NaLiBaGaAlO2N2 in P2/m
functional: DFT-HSE06
calculated energy band gap: 3.45 eV

pyrochlore yttrium zirconate
functional: DFT-HSE06
calculated energy band gap: 4.50 eV

Zn2BeTe3 in Cmc2_1
functional: r2SCAN+rVV10
incompressibility: 55 GPa

half-Heusler lithium zinc phosphide
functional: DFT-r2SCAN
formation energy from the elements: -0.66 eV/atom